First-principles data

Formula; Space group; System; Functional; Remark; Result
Rb2Mn3Br8; R-3m; -; r²SCAN+U+rVV10; -; bulk modulus 20 GPa
Y4N3; R-3m; (01-15) surface; r²SCAN+rVV10; -; surface energy γ 1.44 J/m2
YZrSn; P4/nmm; -; r²SCAN; -; calculated energy band gap 0.00 eV
pyrite-type SnN2; -; -; HSE06 with spin-orbit coupling where it matters, averaged at 300 K; -; HSE06 mean hole effective mass mh* 0.59 m_0
Ag4Se5S; Pmmn; (201) surface; r²SCAN; -; surface energy γ 0.25 J/m2
SrCdSi2P4; I-4; (110) surface plane; r²SCAN; -; surface energy γ 0.57 J/m2
GeSi2O6; C2/c; -; HSE06; -; "calculated smallest direct gap 6.82 eV; calculated energy gap including spin-orbit interaction 6.63 eV"
TaBSe; R-3m; -; r²SCAN, intrinsic part, bands filled at 300 K; -; "σSH (r2SCAN, spin ∥ spin current) 402 ħ/e S/cm; r2SCAN SHC -305 ħ/e S/cm"
BaSrCuSi; R3m; -; r²SCAN+rVV10; -; formation energy -0.33 eV/atom
cubic perovskite strontium manganite; -; -; r²SCAN+U; -; "thermal-conductivity-weighted median phonon mean free path Λ50 at 300 K (Boltzmann transport, r2SCAN with Hubbard U) 4.2 nm; 4-phonon to total scattering rate ratio τ_4ph⁻¹/τ_tot⁻¹ for heat-carrying modes (phonon BTE, r2SCAN+U, 300 K) 13.3 %"
IrIn; Pm-3m; -; r²SCAN; the magnetic order is undecided; magnetic moment per atom 0.05 μB per atom
Cu5Sn2Te7; C2; -; r²SCAN; -; "density 6.13 g/cc; energy above the convex hull of competing phases -20 meV atom⁻¹; atomization energy per atom 3.17 eV/atom; density of states at the Fermi level 0.29 per eV per atom"